{"compound": "monolayer MoS2, with one top S in 16 missing", "system": "etch step SOCl2(g) → Cl (on 3 Mo) + SOCl (near the surface, with no covalent bond to it) (SOCl2 breaking its S-Cl bond), 1.40 nm² surface cell", "method": "r²SCAN+rVV10", "scissile Cl–S bond length in the transition structure [angstrom]": 2.37}